Simulation summary

| Compound | Theory | Energy of the broken-symmetry quintet relative to the septet [kJ/mol] |
|---|---|---|
| gaseous MnI | ωB97M-V//PBE0-D3(BJ) | 21.3 |